[r2SCAN+rVV10] complex of added H and an O dangling bond (two Hf nearest neighbors) in the vicinity of the a-HfO2/single-layer WS2 interface, depth in a-HfO2 = 1.4 Å, relative to interface 2 (remark: one site in one model; shallow levels aren't counted; a lower structure may be missing): stable charge across the gap of monolayer WS2 = 0.00 e